Simulation summary

Task: estimate the TPSS result for Sr4Ir4AlGaSi2 (I4mm) (remark: doubtful: it includes the strain energy of another functional's geometry).
Answer: energy of mixing from Sr2Ir2GaSi and Sr2Ir2AlSi in the P4mm structure -0.440 meV/atom